DFT (r2SCAN) predicts that Ni4LaCaGe4 in #123 has a formation enthalpy of -0.62 eV/atom.
DFT (r2SCAN) gives Hf3Ta2Ge3 in P63/mcm a density of states at the Fermi energy of 0.51 per eV per atom.
r²SCAN+rVV10 predicts that Bi2Po2S in #166 has a Bi 6s PDOS per atom integrated over occupied states of 2.0, a barycentre of the filled part of the Bi 6s band referenced to the valence band edge E_v of -10.62 eV, a Bi 6p PDOS per atom integrated over occupied states of 2.5, a Po 6p PDOS per atom integrated over occupied states of 4.2, a barycentre of the filled part of the Po 6p band referenced to the valence band edge E_v of -2.17 eV and a S 3p PDOS per atom integrated over occupied states of 4.7.
DFT (r2SCAN) predicts that AuCuCa in #12 has a resistivity × MFP, worst axis of 20.5 ×10⁻¹⁶ Ω m².